Computed values

SrAu2Sn2 (space group I4/mmm); r²SCAN; ρ_0λ along c: 19.51 10⁻¹⁶ Ω m²
W2TaMo3 (space group P4mm); r²SCAN; ρ_0λ along c: 8.983 10⁻¹⁶ Ω m²
Zn2YSnN (space group P4/mmm); GGA-PBEsol; ρ_0λ along c: 46.65 10⁻¹⁶ Ω m²
Cd2Zr2Zn (space group I4/mmm), on the lattice of Mg2Zr2Zn; GGA-PBEsol; ρ_0λ along c: 46.16 10⁻¹⁶ Ω m²
IrPdNi2Ge2 (space group P4mm); r²SCAN; ρ_0λ along c: 19.68 10⁻¹⁶ Ω m²
Li2Cu (space group P4/mmm); GGA-PBEsol; ρ_0λ along c: 13.20 10⁻¹⁶ Ω m²
Ca3Mg (space group P-6m2); GGA-PBEsol; ρ_0λ along c: 13.63 10⁻¹⁶ Ω m²
YRuSi (space group P4/nmm), on the lattice of YNiSi; GGA-PBEsol; ρ_0λ along c: 14.54 10⁻¹⁶ Ω m²
BaCuGa (space group P4/nmm); r²SCAN (remark: doubtful: it relaxed to a cell whose proportions differ from the given one's by over 8%); ρ_0λ along c: 23.68 10⁻¹⁶ Ω m²
BaAgZnGa2 (space group I-4m2); r²SCAN; ρ_0λ along c: 15.46 10⁻¹⁶ Ω m²
Hf2NbC2N (space group I4mm), using the Hf2ZrC2N cell parameters; GGA-PBEsol; ρ_0λ along c: 17.53 10⁻¹⁶ Ω m²
Cu2Ga2Al (space group P-3m1); r²SCAN; ρ_0λ along c: 8.627 10⁻¹⁶ Ω m²
NbPdGa (space group P6_3/mmc); r²SCAN; ρ_0λ along c: 5.448 10⁻¹⁶ Ω m²
TiGeSi (space group P4/mmm); r²SCAN; ρ_0λ along c: 9.738 10⁻¹⁶ Ω m²
LaCo2B2 (space group I4/mmm), (001) biaxial strain, ε = -3%; GGA-PBEsol; ρ_0λ along c: 11.04 10⁻¹⁶ Ω m²; ΔE vs. the undeformed cell: 23.86 meV/atom; avg. in-plane stress (+ = tension): -9.642 GPa
Ru5Cu (space group P-62m); r²SCAN; ρ_0λ along c: 8.644 10⁻¹⁶ Ω m²